| formula | symmetry | system | functional | DOS within ~0.4 eV of E$_F$ [states/eV per atom] |
|---|---|---|---|---|
| GaNZr$_2$ | #160 | neutral Ga monovacancy, 28-atom supercell | DFT-HSE06 | 0.382 |